- tetragonal LiCd2GaTe4 (space group I-42m, tetragonal): HSE06 calculated band gap 2.1 eV
- tetragonal Li2ZnCl4 (space group P-42m, tetragonal): DD-r²SCANH+SOC calculated band gap 8.3 eV
- tetragonal Pd4Se (space group P-421c, tetragonal), ε_biax = -3% in the (001) plane: HSE06 calculated band gap 0.0 eV; vs measured: unstrained Pd4Se (P-421c): band gap 0 eV (a metal, no gap)
- monoclinic Li2HgSiSe3Te (space group Cm, monoclinic): r²SCAN calculated band gap 1.2 eV
- monoclinic Cs4Si2AsP3 (space group Cm, monoclinic): r²SCANh calculated band gap 2.1 eV
- tetragonal CaAuSi (space group P4/nmm, tetragonal), fixed CaRhSi cell: HSE06 calculated band gap 0.0 eV
- MgCd3O4 (space group Cmmm): HSE06 calculated band gap 1.3 eV
- tetragonal B2PAs (space group I-42d, tetragonal), -4.5% strain applied along the [110] axis: HISS calculated band gap 1.7 eV
- Mn2WCo3Pt3Ni3 (space group P-1): WC calculated band gap 0.0 eV
- chalcopyrite ZnSiN2, at 4.5 GPa: DD-RSH-CAM calculated band gap 5.4 eV
- 1T-SnSe2 (space group P-3m1, trigonal): HSE06+D3 calculated band gap 1.4 eV; vs measured: band gap 1.0 eV (CdI2 type (C6), indirect)
- monoclinic Li2LaInTe4 (space group P2/m, monoclinic): r²SCAN+D3(BJ) calculated band gap 0.3 eV